Compound & Symmetry & System & Method & Remark & Result \\
\hline
Ti4Co7Ge6 & Im-3m & Au substituting for Co (4-fold site), 1 in 14 & DFT-PBEsol & - & density of states N(E) averaged over approximately E_F ± 0.4 eV 0.847 states/eV per atom \\
LuScGe2 & Pm & - & DFT (LDA) & - & density of states N(E) averaged over approximately E_F ± 0.4 eV 0.500 states/eV per atom \\
Al3Ni2Pt & P4/mmm & Al-site Ga (Ga_Al) (14-fold site), sublattice concentration 1/12 & DFT (r2SCAN) & - & density of states N(E) averaged over approximately E_F ± 0.4 eV 0.388 states/eV per atom \\
GeCSi6 & Cmm2 & - & BLYP & - & density of states N(E) averaged over approximately E_F ± 0.4 eV 0.062 states/eV per atom \\
La3Ga3Al8 & Immm & Ge substituting for Ga (12-fold site), 1 in 9 & hybrid DFT (HSE06) & - & density of states N(E) averaged over approximately E_F ± 0.4 eV 0.301 states/eV per atom \\
V7Al & R-3m & Ge substituting for Al, 1 in 4 & vdW-DF3-opt1 & - & density of states N(E) averaged over approximately E_F ± 0.4 eV 1.324 states/eV per atom \\
CrMo5C6 & Imm2 & C-site P (P_C) (next to 1 Cr and 5 Mo), sublattice concentration 1/12 & r2SCAN-L & - & density of states N(E) averaged over approximately E_F ± 0.4 eV 0.276 states/eV per atom \\
Sn2CoRhSr & P4/nmm & - & DFT-PBEsol & - & density of states N(E) averaged over approximately E_F ± 0.4 eV 0.735 states/eV per atom \\
ZnCuAgGeTe4 & I-4 & - & rev-vdW-DF2 & - & density of states N(E) averaged over approximately E_F ± 0.4 eV 0.217 states/eV per atom \\
In2Cu3Pd4 & C2/m & neutral Cu-on-Pd antisite defect (Cu_Pd) (next to 6 Cu, 3 In and 3 Pd), 36-atom supercell & hybrid DFT (HSE06) & - & density of states N(E) averaged over approximately E_F ± 0.4 eV 0.256 states/eV per atom \\
GaAgSc & P-6m2 & Ag-site Pd (Pd_Ag), with 25% palladium & optB88-vdW & - & density of states N(E) averaged over approximately E_F ± 0.4 eV 0.638 states/eV per atom \\
MgCo & Fd-3m & neutral Co interstitial, 24-atom cell & hybrid DFT (HSE06) & - & density of states N(E) averaged over approximately E_F ± 0.4 eV 0.373 states/eV per atom; spin polarization near the Fermi level -27.92 %; M_tot per cell 24.47 μB; maximum local spin moment 2.196 μB \\
Al3GaPd4La2 & C222 & neutral Al vacancy (V_Al) (4-fold site), 30-atom supercell & DFT (r2SCAN) & - & density of states N(E) averaged over approximately E_F ± 0.4 eV 0.641 states/eV per atom \\
L10 IrV & P4/mmm & Ir-site Pb (Pb_Ir), sublattice concentration 1/16 & r2SCAN+SOC & - & density of states N(E) averaged over approximately E_F ± 0.4 eV 0.892 states/eV per atom \\
PtZrGe & P63mc & Ge-site Ga (Ga_Ge), sublattice concentration 1/12 & DFT (r2SCAN) & - & density of states N(E) averaged over approximately E_F ± 0.4 eV 0.149 states/eV per atom \\
Hf3Cu & P4/mmm & - & WC & - & density of states N(E) averaged over approximately E_F ± 0.4 eV 0.925 states/eV per atom \\
Zn5AlY4 & Amm2 & - & DFT (r2SCAN) & - & density of states N(E) averaged over approximately E_F ± 0.4 eV 0.758 states/eV per atom; formation energy referenced to the Cmcm phases of Y2Al3 and Y2Zn3 -5.431 meV atom⁻¹ \\
NiTi5Sb3 & P63/mcm & Ti-site Hf (Hf_Ti) (8-fold site), sublattice concentration 1/20 & OFR2 & - & density of states N(E) averaged over approximately E_F ± 0.4 eV 0.772 states/eV per atom \\
BiGaZr6 & Pm-3 & Ga-site Ge (Ge_Ga), sublattice concentration 1/4 & DFT-PBEsol & - & density of states N(E) averaged over approximately E_F ± 0.4 eV 1.228 states/eV per atom \\
RhCrV2Ta2 & Pm & - & DFT (r2SCAN) & - & density of states N(E) averaged over approximately E_F ± 0.4 eV 0.707 states/eV per atom; formation energy referenced to the Cmmm phases of V4CrRh and Ta4CrRh 30.24 meV atom⁻¹ \\
ZnCo4Si3 & R3 & - & DFT-PBEsol & - & density of states N(E) averaged over approximately E_F ± 0.4 eV 0.698 states/eV per atom; spin polarization near the Fermi level -23.49 %; maximum local spin moment 0.444 μB \\
Sn3Au8Ca3 & P-1 & neutral Au-on-Sn antisite defect (Au_Sn) (8-fold site), 28-atom supercell & r2SCAN+SOC & - & density of states N(E) averaged over approximately E_F ± 0.4 eV 0.369 states/eV per atom \\
SrFe2In3 & Cmcm & - & DFT (r2SCAN) & not the ground state & density of states N(E) averaged over approximately E_F ± 0.4 eV 0.619 states/eV per atom; spin polarization near the Fermi level -42.94 %; maximum local spin moment 2.837 μB \\
Bi3Pd2Ba & R-3m & neutral C interstitial defect (C_i), 24-atom supercell & DFT (r2SCAN) & - & density of states N(E) averaged over approximately E_F ± 0.4 eV 0.438 states/eV per atom \\